DFT results

[ωB97M-V/SMD//B3LYP-D4] the second transition state in the aqueous cleavage of the Ge-Si bond of Ge(SiH3)(OH)2-SiH3 (a cluster model of SiGe) by HCl, 3 further explicit waters, etchant at 1 mol/L, its parts already together, direct path with no adduct; at this point: 2 H transfers: intrinsic atomic orbital charge on the central Ge = 1.15 e, intrinsic atomic orbital charge on the leaving Si = -0.08 e
[ωB97M-V/SMD//B3LYP-D4] third transition state in the aqueous oxidation of the Ge-Si bond of GeHF2-SiH3 (a cluster model of SiGe) by HO2⁻, 3 further explicit waters, etchant at 1 mol/L, multistep oxidation; at this point: Ge-O forms and O-O breaks: intrinsic atomic orbital charge on the central Ge = 0.64 e, intrinsic atomic orbital charge on the leaving Si = 1.02 e, Ge-O Wiberg bond order (forming bond) = 0.19
[ωB97M-V/SMD//B3LYP-D4] second intermediate in the aqueous cleavage of the Ge-Si bond of Ge(SiH3)(OH)2-SiH3 (a cluster model of SiGe) by water (helped by NH3), 3 further explicit waters, etchant at 1 mol/L, associative path; at this point: with the bond broken and a new group on the center: intrinsic atomic orbital charge on the central Ge = 1.30 e, intrinsic atomic orbital charge on the leaving Si = -0.27 e
[ωB97M-V/SMD//B3LYP-D4] second intermediate in the aqueous cleavage of the Ge-Si bond of Ge(SiH3)(OH)2-SiH3 (a cluster model of SiGe) by F⁻, 3 further explicit waters, etchant at 1 mol/L, associative path; at this point: with the bond broken and a new group on the center: intrinsic atomic orbital charge on the central Ge = 1.34 e, intrinsic atomic orbital charge on the leaving Si = -0.27 e, Ge-F Wiberg bond order (new bond) = 0.55
[ωB97M-V/SMD//B3LYP-D4] the second transition state in the aqueous cleavage of the Ge-Ge bond of Ge(GeH3)F2-GeH3 (a cluster model of germanium) by water, 3 further explicit waters, in pure water, direct path with no adduct; at this point: H transfer: intrinsic atomic orbital charge on the central Ge = 1.44 e, intrinsic atomic orbital charge on the leaving Ge = -0.19 e
[ωB97M-V/SMD//B3LYP-D4] intermediate in the aqueous cleavage of the Ge-H bond of Ge(SiH3)3-H (a cluster model of SiGe) by F⁻, 3 further explicit waters, etchant at 1 mol/L, direct path with no adduct; at this point: with the bond broken and a new group on the center: intrinsic atomic orbital charge on the central Ge = 0.36 e, intrinsic atomic orbital charge on the leaving H = -0.63 e
[ωB97M-V/SMD//B3LYP-D4] the second transition state in the aqueous cleavage of the Ge-Ge bond of GeH2(GeH3)-GeH3 (a cluster model of germanium) by water (helped by NH3), 3 further explicit waters, etchant at 1 mol/L, direct path with no adduct; at this point: H transfer: intrinsic atomic orbital charge on the central Ge = 0.66 e, intrinsic atomic orbital charge on the leaving Ge = -0.06 e
[ωB97M-V/SMD//B3LYP-D4] second transition structure along the aqueous reaction pathway for F⁻-mediated Ge–Sn scission in GeSn modeled as a GeH2(OH)-SnH3 cluster, 3 further explicit waters, etchant at 1 mol/L, direct path with no adduct; at this point: Ge-O forms and H transfer: intrinsic atomic orbital charge on the central Ge = 1.20 e, intrinsic atomic orbital charge on the leaving Sn = 0.20 e, Ge-O Wiberg bond order (forming bond) = 0.39
[ωB97M-V/SMD//B3LYP-D4] third transition state in the aqueous oxidation of the Ge-Si bond of Ge(SiH3)2(OH)-SiH3 (a cluster model of SiGe) by HO2⁻, 3 further explicit waters, etchant at 1 mol/L, multistep oxidation; at this point: Ge-O forms and O-O breaks: intrinsic atomic orbital charge on the central Ge = -0.03 e, intrinsic atomic orbital charge on the leaving Si = 1.03 e, Ge-O Wiberg bond order (forming bond) = 0.13
[ωB97M-V/SMD//B3LYP-D4] the intermediate in the aqueous oxidation of the Ge-Sn bond of Ge(OH)3-SnH3 (a cluster model of GeSn) by peracetic acid, 3 further explicit waters, etchant at 1 mol/L, multistep oxidation; at this point: with the bond broken and nothing in its place: intrinsic atomic orbital charge on the central Ge = 0.84 e, intrinsic atomic orbital charge on the leaving Sn = 1.08 e
[ωB97M-V/SMD//B3LYP-D4] third transition state in the aqueous cleavage of the Ge-Ge bond of GeH(GeH3)2-GeH3 (a cluster model of germanium) by water, 3 further explicit waters, in pure water, direct path with no adduct; at this point: H transfer: intrinsic atomic orbital charge on the central Ge = 0.53 e, intrinsic atomic orbital charge on the leaving Ge = -0.18 e
[ωB97M-V/SMD//B3LYP-D4] second intermediate in the aqueous cleavage of the Ge-Ge bond of GeH(OH)2-GeH3 (a cluster model of germanium) by OH⁻, 3 further explicit waters, etchant at 1 mol/L, associative path; at this point: with the bond broken and a new group on the center: intrinsic atomic orbital charge on the central Ge = 1.48 e, intrinsic atomic orbital charge on the leaving Ge = -0.39 e